DFT results

## gas-phase ligand exchange SiH3N(CH3)2 + Zn(C2H5)2 → SiH3CH2CH3 + Zn(N(CH3)2)(C2H5)
ωB97X-D3(BJ) results
entropy change of the reaction at 298 K and 1 bar: 3.0 J/(mol K)
ΔZPE of reaction: -0.5 kJ/mol

## gas-phase reaction MoOF4 + SiCl(OSiH3)3 → MoOClF3 + SiF(OSiH3)3, second reactant: a molecular model of a chloride; surface modeled: silica
ωB97X-D3(BJ) results
entropy change of the reaction at 298 K and 1 bar: -6.8 J/(mol K)
ΔZPE of reaction: 1.5 kJ/mol